First-principles data

Calculations on TiIrRhPt (Pmmm) with rev-vdW-DF2 yield a density of states within about 0.4 eV of the Fermi level of 0.544 states/eV per atom. With r2SCAN, we obtain for Cu2Co (P-3m1) a density of states within about 0.4 eV of the Fermi level of 0.562 states/eV per atom, a spin polarisation near the Fermi level of -45.34 %, a highest zone-centre vibration of the computed cell of 272.7 cm⁻¹ and a largest spin moment on one atom of 1.886 μB. With HSE06, we obtain for Ga3Te2 (C2/m) a density of states within about 0.4 eV of the Fermi level of 0.267 states/eV per atom. Calculations on Cd4Ca4SiGe3 (I4mm) with PBEsol (remark: doubtful) yield a density of states within about 0.4 eV of the Fermi level of 0.259 states/eV per atom. Calculations on InAuCu2Sn8 (I4/mmm) with r2SCAN+rVV10 yield a density of states within about 0.4 eV of the Fermi level of 0.411 states/eV per atom. With PBEsol, we obtain for Ba2GeTe5 (Cm) a density of states within about 0.4 eV of the Fermi level of 0.165 states/eV per atom. Calculations on Ni3Zr8Ge (P422) (on the lattice of Zr8Si3Ge) with PBEsol yield a density of states within about 0.4 eV of the Fermi level of 1.288 states/eV per atom. Calculations on CaZn2Si2 (I4/mmm) with PBEsol (remark: doubtful: it relaxed to a cell whose proportions differ from the given one's by over 8%) yield a density of states within about 0.4 eV of the Fermi level of 0.231 states/eV per atom.